phonons at Γ and the response to a field (r2SCAN+rVV10) gives rhombohedral Pb2 Sn1 Sr1 Te4 (R-3m, no. 166) (temperature: 900, bands: hse06, carriers: holes, doping: 19) an AMSET input static dielectric constant ε_0 of 128.3 and an effective polar optical phonon energy of 15 meV.
r2SCAN+rVV10 gives orthorhombic Fe1 Ge1 Nb1 (Ima2, no. 46) (spin-restricted) an atomic volume of 13.9 Å3/atom.